Simulation summary

When LuNbO4 in P21 is calculated with DFT-PBE (remark: doubtful: it includes the strain energy of another functional's geometry), the E_f is -3.15 eV atom⁻¹.